Calculated properties

According to DFT (r2SCAN), NaLuO2 (space group R-3m) has a density of 7.22 g cm⁻³ and an atomization energy per atom of 5.80 eV per atom.
At the VASP (PBEsol) level, GaAs:Be ([Be] = 10^18.1 cm⁻³, growth temperature 900 °C, anion share 0.5) shows a log10 of the hole concentration in cm⁻³ of 18.08, an acceptor binding energy of 0.0202 eV and a dopant chemical potential relative to saturation of -1.17 eV.
According to RPBE, the (001) surface of DyZrSb (space group I4/mmm) has a RPBE activation energy for NH3* dissociation of 1.20 eV, a RPBE energy barrier for dissociative chemisorption of NH3(g) of 0.60 eV, a RPBE energy of NH3 fragments coadsorbed on neighboring sites of -0.74 eV, a RPBE transition-state energy for NH3 dissociation of 0.60 eV and a RPBE E_ads(NH3, molecular) of -0.61 eV.
According to HSE06 momentum matrix elements and transition energies, carbon in Al27Ga3In6N36 has a radiative capture coefficient for electrons of 0.373 10⁻¹³ cm³/s.